Calculated properties

According to rVV10, a two-dimensional structure of Ga4SeS3 (C2/m) (1L) has a cleavage energy Ecl of 0.31 J/m2.
At the HSE06+D3 level, a two-dimensional structure of HfSeH2 (R-3m) (1L) shows a cleavage energy Ecl of 0.30 J/m2.
According to rVV10, a sheet of BiNO4 (Aem2) (1 layer) has a cleavage energy Ecl of 0.32 J/m2.
At the DFT-LDA level, a two-dimensional structure of TiSTe (P2/m) (layer count 4) shows a cleavage energy Ecl of 0.31 J/m2.
At the BEEF-vdW level, a two-dimensional structure of Zr2PS2 (R-3m) (layer count 2) shows a cleavage energy Ecl of 0.24 J/m2.
At the r²SCAN+D3(BJ) level, a two-dimensional structure of Sb2SSe2 (R3m) (layer count 3) shows a cleavage energy Ecl of 0.36 J/m2.
According to HSE06+D3, a sheet of Mg2VI6 (P-31m) (1 layer) has a cleavage energy Ecl of 0.14 J/m2.
At the HSE06+D3 level, a two-dimensional structure of Sn5S6Se4 (C2/m) (layer count 2) shows a cleavage energy Ecl of 0.22 J/m2.
According to r²SCAN+D3(BJ), a two-dimensional structure of ScSb5Se3Te6 (Cm) (1L) has a cleavage energy Ecl of 0.32 J/m2.
At the HSE06+D3 level, a sheet of Hf3S2Se2Te2 (C2) (2 layers) shows a cleavage energy Ecl of 0.24 J/m2.
According to rVV10, a sheet of BiSbSe2Te (P21/m) (2 layers) has a cleavage energy Ecl of 0.43 J/m2.
According to SevenNet-l3i5+D3(BJ) (machine-learned potential), a two-dimensional structure of Ga4Se3S (Cm) (1L) has a cleavage energy Ecl of 0.31 J/m2.
At the DFT-LDA level, a two-dimensional structure of niobium cobalt telluride NbCoTe2 (P3m1) (1L) shows a cleavage energy Ecl of 0.33 J/m2.
At the r²SCAN+D3(BJ) level, a two-dimensional structure of niobium tungsten tin sulfide NbWSnS6 (Cm) (layer count 2) shows a cleavage energy Ecl of 0.41 J/m2.
At the r²SCAN+D3(BJ) level, a two-dimensional structure of niobium molybdenum selenide NbMoSe4 (C2/m) (1L) shows a cleavage energy Ecl of 0.48 J/m2.
At the r²SCAN+D3(BJ) level, a sheet of In5GaSe3S3 (Cm) (1 layer) shows a cleavage energy Ecl of 0.26 J/m2.
At the r²SCAN+rVV10 level, a two-dimensional structure of Ge2AlTaO6 (R3) (1L) shows a cleavage energy Ecl of 0.25 J/m2.
According to HSE06+D3, a two-dimensional structure of LaH2I (P-3m1) (1L) has a cleavage energy Ecl of 0.17 J/m2.
At the HSE06+D3 level, a two-dimensional structure of yttrium indium iodide YInI6 (C2) (layer count 2) shows a cleavage energy Ecl of 0.12 J/m2.
At the PET-MAD-S 1.6+D3(BJ) (machine-learned potential) level, a two-dimensional structure of TiP2S6 (R3) (1L) shows a cleavage energy Ecl of 0.32 J/m2.
According to r²SCAN+D3(BJ)-ATM, a two-dimensional structure of Mo2S3Se (Pmc21) (1L) has a cleavage energy Ecl of 0.32 J/m2.
According to rVV10, a two-dimensional structure of tungsten molybdenum selenide WMo4Se10 (Cm) (1L) has a cleavage energy Ecl of 0.46 J/m2.
At the r²SCAN+D3(BJ) level, a two-dimensional structure of strontium magnesium bismuth iodide SrMgBiI (R-3m) (layer count 2) shows a cleavage energy Ecl of 0.17 J/m2.
At the rVV10 level, a two-dimensional structure of palladium tantalum fluoride PdTaF6 (C2/m) (layer count 2) shows a cleavage energy Ecl of 0.32 J/m2.